RuIr4 (space group R-3m) | DFT-HSE06 | theoretical band gap: 0.00 eV
LaAu4 (space group I4/mmm) | DFT-PBEsol (remark: without LO-TO splitting) | highest zone-center phonon frequency: 176 cm⁻¹
NbRh3Ga2 (space group P4/mmm) | DFT (LDA) | theoretical band gap: 0.00 eV
Ge2SnTe3S (space group Cm) | DFT-r2SCAN | theoretical band gap: 0.00 eV
Nb3Zn (space group Pm-3n) | WC | density of states within about 0.2 eV of the Fermi level: 1.389 states/eV per atom
K2BaW2O8 (space group R-3m) | DFT-PBEsol | theoretical band gap: 4.81 eV
HfCo2ZnGe2 (space group P-3m1) | DFT-PBEsol | resistivity at 300 K: 46.6 μΩ cm
Mo3S3Se2Te (space group P3m1), -0.8% [1-100] uniaxial strain | rVV10 (remark: without LO-TO splitting) | highest zone-center phonon frequency: 424 cm⁻¹
ReIr5 (space group Cmmm), +3% biaxial strain in the (001) plane | HSEsol | volume: 14.3 Å³ per atom
TaMoPt6 (space group P-6m2) | MS1 | density of states within about 0.2 eV of the Fermi level: 0.527 states/eV per atom
Na2CaZnF6 (space group Fm-3m) | BEEF-vdW (remark: doubtful) | hole mass (harmonic mean over directions): 2.019 m_e
Hf4CN (space group I-4m2) | DFT-r2SCAN | formation energy: -1.04 eV per atom
EuIrGe2 (space group R-3m) | DFT-PBEsol (remark: doubtful: differences from other cells or methods may come from unequal k-meshes, smearings or other settings; without LO-TO splitting) | highest zone-center phonon frequency: 214 cm⁻¹
SrLa2HfO6 (space group R-3) | DFT-r2SCAN | volume: 15.9 Å³ per atom
Al5P2As3 (space group C2) | vdW-DF-C09 | volume: 22.4 Å³ per atom
TaNbSi (space group Fmmm) | DFT-PBEsol | longitudinal speed of sound in a polycrystal: 5.890 km/s | transverse speed of sound in a polycrystal: 3.263 km/s | elastic Debye temperature: 430.4 K
Ga2SiSe (space group I-42d) | DFT-PBEsol | elastic constant C13: 46.90 GPa | elastic constant C33: 96.50 GPa | elastic constant C44: 41.99 GPa | Poisson's ratio (Hill average): 0.276 | longitudinal speed of sound in a polycrystal: 4.953 km/s | transverse speed of sound in a polycrystal: 2.754 km/s
CdZn5S4Se2 (space group P3m1), shear strain of +3.38% between the [11-20] and [1-100] directions | DFT-r2SCAN (remark: without LO-TO splitting) | highest zone-center phonon frequency: 335 cm⁻¹
As2Te2Se (space group P2_1/m) | DFT-PBEsol (remark: doubtful) | density of states within about 0.2 eV of the Fermi level: 0.264 states/eV per atom
Hf2NbSe2Te4 (space group P3m1), +0.5% uniaxial strain along [11-20] | HSE12s | density of states within about 0.2 eV of the Fermi level: 0.322 states/eV per atom
CsK2AsO4 (space group I-42m), at 5 GPa | TASK | theoretical band gap: 6.59 eV
LaAgMgAl4 (space group P4/mmm) | DFT-PBEsol | formation energy: -0.18 eV per atom
W2TiMoSe8 (space group Pmm2) | r2SCAN+rVV10 | longest distance from Ti to its first shell of neighbours: 2.610 Å
Sr2ScBiO6 (space group I4/m) | r2SCAN+D3(BJ) | static dielectric constant: 23.0
Mn4FeGa (space group C2/m) | HSEsol (remark: doubtful) | volume: 15.1 Å³ per atom
LuCr2Si2 (space group I4/mmm) | HSEsol | volume: 16.4 Å³ per atom
hexagonal FeGe, -1.5% biaxial strain parallel to (10-10) | DFT-PBEsol | density of states within about 0.2 eV of the Fermi level: 0.827 states/eV per atom | spin polarisation near the Fermi level: -61.64 % | largest spin moment on one atom: 1.337 μB | energy relative to the unstrained cell: 5.493 meV/atom | mean in-plane stress, positive in tension: -4.033 GPa [experimental value: unstrained FeGe (hexagonal, P6/mmm): ordered moment 1.7 μB (for Fe, neutron diffraction)]
Re4S4Te3Se (space group R3m), -0.5% biaxial strain parallel to (0001) | DFT-HSE06 | theoretical smallest direct gap: 1.042 eV | energy relative to the unstrained cell: 0.716 meV/atom | mean in-plane stress, positive in tension: -1.021 GPa
Y2ScInN4 (space group P4/mmm), -1.5% biaxial strain parallel to (001) | vdW-DF3-opt1 (remark: without LO-TO splitting) | highest zone-center phonon frequency: 488 cm⁻¹
Sr2PdAl2Ga (space group P-6m2) | DFT-r2SCAN | volume: 26.2 Å³ per atom
B5N2PAs2 (space group R3m) | DFT-HSE06 | volume: 10.0 Å³ per atom
MoPd2Zn (space group I4/mmm) | DFT-PBEsol | density: 10.86 g/cm³ | mean distance to the nearest neighbour: 2.700 Å | lattice constant a: 3.818 Å | lattice constant c: 7.849 Å | mean distance from the Mo site to its 12 nearest neighbours: 2.725 Å